- LiSr2Ge3 (lithium strontium germanide) [Fmmm], relaxed using the r2SCAN functional, a the shortest axis and c the longest: HSE06 + Boltzmann transport with a constant relaxation time (remark: the same calculation in r2SCAN missed its lab check on Hall coefficients for a constant mean free path; the mean Hall coefficient's sign depends on the scattering that is assumed; so anisotropic that a polycrystal's value can lie far from the mean) ordinary weak-field Hall coefficient at 295 K (negative if electron-like) (field along a) -4.58 ×10⁻¹⁰ m³/C, ordinary weak-field Hall coefficient at 295 K (negative if electron-like) (field along b) -20.0 ×10⁻¹⁰ m³/C, ordinary weak-field Hall coefficient at 295 K (negative if electron-like) (field along c) 44.6 ×10⁻¹⁰ m³/C, ordinary weak-field Hall coefficient at 295 K (negative if electron-like) (averaged over directions) 6.67 ×10⁻¹⁰ m³/C